formula & space group & theory & result \\
\hline
Li5InB3 & C2/m & a learned potential, on a structure that the potential relaxed and DFT didn't & volume by a learned potential, on a structure that it relaxed and DFT didn't 13.60 Å³ per atom; formation energy by a learned potential, on a structure that it relaxed and DFT didn't -0.196 eV per atom; energy above rivals by a learned potential, on a structure that it relaxed and DFT didn't 52 meV per atom \\
CsRbPb$_{2}$Br$_{6}$ & #121 & r²SCAN & electronic permittivity by r2SCAN 4.06 \\
KBr2Cl & P21/m & r²SCAN & electronic permittivity by r2SCAN 4.29 \\
NaZrMnH6 & P63mc & r²SCAN & calculated least direct gap 1.51 eV \\